DFT results

* bare (-111) surface of the monoclinic polymorph of ZrO2, ordered monolayer of the thiol C11H24S (R-SH → RS* + H*, R = undecyl, H* on a surface anion), 4.51 molecules/nm², 2 per cell: BEEF-vdW on rev-vdW-DF2 geometries (remark: this kind of calculation missed its lab check; such changes were mostly too negative; protons moved, so the layer isn't quite the equation's product) ΔΦ (vacuum level shift, no band bending) -0.61 eV
* amorphous In-Ga-Zn oxide (In:Ga:Zn = 1:3:2), O atom (bonded to 2 Ga and 2 Zn; 3.20 Å from the defect) at an O vacancy holding one H (charge +1; as H on metal; the missing O was bonded to 3 Ga and 1 Zn; nearest metals Ga at 1.8 Å, Ga at 2.2 Å, Ga at 2.3 Å, Zn at 2.3 Å and Ga at 2.9 Å): HSE06 on r2SCAN geometries (remark: such values missed their lab check; a learned potential made the glass) C_Q(¹⁷O) -2.12 MHz
* amorphous InGaZnO4 with a low mass density of 4.75 g cm⁻³, Ga atom (bonded to 4 O at 1.84 to 1.86 Å), no defects, quench #1: LAK on r2SCAN geometries (remark: such values missed their lab check; a learned potential made the glass) ⁷¹Ga quadrupole coupling C_Q (eQV_zz/h) 17.0 MHz
* CrB-type TaB: HSE06 hybrid DFT (remark: not checked against measurements) ρ₀λ product along a (constant mean free path approximation) 19.4 ×10⁻¹⁶ Ω m², (ρ₀λ)_b, constant mean free path 13.2 ×10⁻¹⁶ Ω m², ρ₀λ product along c (constant mean free path approximation) 13.0 ×10⁻¹⁶ Ω m², directionally averaged resistivity–mean free path product, constant-λ approximation 14.7 ×10⁻¹⁶ Ω m²
* L12 Rh3Zr: RPBE (remark: not checked against measurements) spin-summed Fermi surface area 41.2 Å⁻², average Fermi velocity 5.10 ×10⁵ m/s, density of states at the Fermi level 0.947 states/(eV atom)
* slab model of the tetragonal HfO2 (100) surface (P42/nmc, free-standing, 8 cation layers), indexed in a 3.6 × 3.6 × 5.2 Å basis, double-sided H2O adsorption, 2 per side per 37 Å² cell: PBEsol on r2SCAN+rVV10 geometries (remark: not checked against measurements) energy with respect to the bulk monoclinic (P21/c) phase and isolated H2O at 0 K 158.5 meV per cation, energy of the parent bulk crystal relative to the bulk monoclinic (P21/c) phase 134.8 meV per cation
* h-BN-like GaN with 16.7% Sc substitution on the cation sublattice, layers constrained to be planar, εxx = εyy = +2% referred to the wurtzite phase's (0001) plane, one SQS realization, Ga40Sc8N48: r2SCAN meta-GGA (remark: the same calculation in HSE06 missed its lab check) calculated bandgap energy (counting any defect levels) 2.12 eV
* bare TiN(100), reaction [C2H3O2]* + MoOCl4 → Cl* + [C2H3O2]MoOCl3* at a full inhibitor layer of acetic acid (bound by AcOH → C2H3O2* + ½ H2; 5.6 per nm²), 1.78 nm² cell: r2SCAN+rVV10 (remark: an unconfirmed saddle) Mo–O distance between the reacting atoms in the transition state 2.98 Å, Cl–Ti distance between the reacting atoms in the transition state 2.50 Å, Mo–Cl distance between the reacting atoms in the transition state 2.46 Å, O–Ti distance between the reacting atoms in the transition state 2.36 Å
* CH2 adsorbed on Si0.5Ge0.5(100)-(2×1), with one H on each dimer atom, coverage 0.82 per nm², reacted: CH3 (with H from the surface, on Si): ωB97M-V//r2SCAN+rVV10 (remark: not checked against measurements; one random arrangement of the alloy; other products may be lower) reactive adsorption energy from the gas (negative if exothermic) -5.03 eV
* (2×2)-O/Ru(0001) (0.25 ML, hcp hollow), O atom (in CO; bonded to C) of reacted W(CO)6 (split into C5O5W (on Ru) and CO (on Ru)), adsorbed at a surface density of 0.99 × 10¹⁴ per cm²: r2SCAN ΔSCF on r2SCAN+rVV10 geometries (remark: its lab check passed, but had no case like this; other products may be lower) EB(O 1s) (EF = 0, calibrated to one experimental line) 531.66 eV
* bare W(110), methoxo(methyl)bis(methylcyclopentadienyl)hafnium adsorbed on a full inhibitor layer of (dimethylamino)trimethylsilane (bound by SiMe3(NMe2) → SiC5H14N* + ½ H2; 2.0 per nm²), less one molecule per cell,, 1.48 nm² cell, gas at 10 Pa: transition-state theory on r2SCAN+rVV10 (remark: not checked against measurements; with estimated vibrations) log10 of the fractional coverage of physisorbed or chemisorbed intact molecules in equilibrium with the gas at 250 °C, not counting reactions 0.0
* iron–osmium neutral-atom pair in isolation, collision: head-on, energy: CM frame, electronic state: lowest found: scalar-relativistic MP2 (remark: not checked against measurements; lacks spin-orbit coupling, which matters here) classical turning point at 100 eV 1.053 Å
* the aqueous equilibrium [Si(C2HO4)(OH)3(H2O)] ⇌ [Si(C2O4)(OH)3]⁻ + H2O + H⁺, ligand, in any protonation state: oxalate: PBE0-D3(BJ)/SMD//B3LYP-D4 with 12 explicit outer waters (remark: the same calculation in ωB97M-V/SMD missed its lab check; the method's mean absolute error on like measurements is 2.2 log units) pK_a at 25 °C -3.1
* rhombohedral LaAlO3 (space group R-3c), F migration by the interstitial mechanism, path: the lowest for long-range travel, charge -1: r2SCAN meta-GGA (remark: not checked against measurements) migration energy barrier 0.73 eV
* initially bare amorphous Al2O3, after replacing 0.9 O per nm² by 2 Cl each, reaction O(surface) + Cl2(g) → 2 Cl(surface) + 1/2 O2(g), 1.11 nm² cell: HSE06//r2SCAN+rVV10 (remark: not checked against measurements; a rebuilt layer, which a real surface needn't reach; one patch of a glass that a learned potential made) mean ΔE_rxn from zero up to this coverage -1.31 eV
* Hf3Te2 (space group I4/mmm, tetragonal), DFT-r2SCAN optimised crystal structure: LAK (remark: without dispersion, so weakly bound layers or chains may lie too far apart) ρ₀λ product along a (constant mean free path approximation) 19.6 ×10⁻¹⁶ Ω m², ρ₀λ product along c (constant mean free path approximation) 244 ×10⁻¹⁶ Ω m², ρλ (constant λ, from direction-averaged σ) 28.2 ×10⁻¹⁶ Ω m²
* the reaction Ni(CO)3* → Ni(CO)2* + CO* on Ni-terminated δ-Ni2Si(100) (axes b < a < c): rev-vdW-DF2 (remark: this method puts whole depositions too far uphill) energy of reaction with all species adsorbed separately -0.22 eV
* alpha-quartz SiO2, oxygen vacancy, net spin moment: 1 μB for charge +1, 0 μB for charge 0, metastable defect configuration for charge +1: DD-r2SCAN (remark: one charge is never the lowest (negative U)) (+/0) CTL above the VBM 3.28 eV, (+/0) CTL below the CBM 7.30 eV
* (131) twin in C54 TiSi2, axis convention a < b < c (shortest to longest): DFT (PBEsol) (remark: not checked against measurements) interfacial work of separation 3.44 J m-2
* polar orthorhombic ZrO2 (space group 29) with cation-site Sr at 3.12% and compensating O vacancies on 1.56% of the O sublattice, film orientation (111), +3% biaxial strain, single quasi-random Zr31SrO63 supercell, lowest unconstrained path located for switching 32 formula units: r2SCAN meta-GGA (remark: not checked against measurements) switching barrier Eb 9.8 meV per formula unit
* Ta(HCl)(NH)Cl2* dissociation into Ta(NH)Cl2* + HCl* on the nitrogen-terminated (10-11) surface of ε-TaN: rev-vdW-DF2 (remark: a reactant or product has no intact minimum) Ta-Cl bond length in the transition state (breaking bond) 3.71 Å, magnitude of the TS imaginary frequency with the slab atoms held fixed 43 1/cm, net Bader charge of the adsorbate at the transition state -0.51 e, E_ZPE(TS) − E_ZPE(IS) -0.01 eV
* wurtzite Al0.83Sc0.17N with Gd on 8.33% of the cation sites, stress-free, one quasi-random Al36Sc8Gd4N48 cell: r2SCAN+rVV10 effective coordination number (ECN) of N 3.7, average bond length of N 1.937 Å
* CoSi2(111) surface reaction SiI2N(C(CH3)(NCH(CH3)2))(CH(CH3)2) → iPr-amd + SiI2 (Si termination, all species adsorbed), iPr-amd: N,N'-diisopropylacetamidinate: harmonic transition-state theory on r2SCAN+rVV10//rev-vdW-DF2 (remark: the same calculation in rev-vdW-DF2 missed its lab check on barriers) log10 of the rate constant of the forward reaction in s⁻¹ at 200 °C 4.7, log10 of the rate constant of the forward reaction in s⁻¹ at 300 °C 6.1, log10 of the rate constant of the forward reaction in s⁻¹ at 400 °C 7.1, log10 of the reverse rate constant in s⁻¹ at 300 °C, per site at unit coverages 1.9
* wurtzite AlN with Mg on 16.7% of the cation sites and Ta on 8.33% of the cation sites, (0001) film at +2% biaxial strain, one quasi-random Al36Mg8Ta4N48 cell, single domain: r2SCAN+rVV10 clamped-ion contribution to the piezoelectric constant e33 -0.34 C m⁻², e33^int 2.72 C m⁻², clamped-ion C33 392 GPa